Simulation summary

SiO2/4H-SiC structure with polar interfaces, C atom (bonded to 1 C at 1.42 Å and 2 Si at 1.71 to 1.83 Å; bonded to the added C; 4.4 Å into the 4H-SiC from the interface at the Si face (0001) of 4H-SiC) at interstitial C (charge -1; spin moment 1 μB; 3.1 Å into the 4H-SiC from the interface at the Si face (0001) of 4H-SiC) in a stack; HSE06 (remark: one small model of the interface); IAO atomic charge of carbon in the electronic ground state: -0.72 e
CH3CHNHCH3* → CH3CNHCH3* + H* on Ru(10-15); r²SCAN+rVV10//rev-vdW-DF2 (remark: not checked against measurements); reaction energy relative to isolated adsorbed species, without coadsorbate interactions: -0.14 eV
bare NiSi (010) substrate (Pnma axes, b < a, c), Cl atom (bonded to Si; one of 5 alike) of intact adsorbed Si2Cl6, at a coverage of 0.89/nm²; r²SCAN ΔSCF on r²SCAN+rVV10 geometries (remark: its lab check passed, but had no case like this; the thin slab distorts; the surface is metastable, as it has a lower form; at best metastable, as a reacted form is lower; a charge-transfer final state, so the main line may lie higher); Cl 2p3/2 core-level binding energy (CLBE, Fermi-level reference, aligned to one measured peak): 200.77 eV
adsorbed C2H2 on Rh(211); r²SCAN+rVV10//rev-vdW-DF2 (remark: the same calculation in rev-vdW-DF2 missed its lab check; the slab's lower magnetic state isn't used); adsorption energy, with more negative values meaning stronger binding: -3.50 eV; formation energy w.r.t. CH4(g) + H2(g): 1.41 eV